Q: What does optB86b-vdW give for a (001)-oriented Ni2PtCoSi4 surface (space group P2_1/m, No. 11) (film 7.7 angstroms in thickness) (remark: doubtful: it includes the strain energy of another functional's geometry)?
A: The surface energy is 1.85 J/m2.